MgHfZn in P4/nmm by r2SCAN (remark: without LO-TO splitting) → highest Γ-point phonon frequency 267 cm-1
Si2CGe in I-42d, -0.75% biaxial strain in the (001) plane by r2SCAN → V/N 14.8 Å³/atom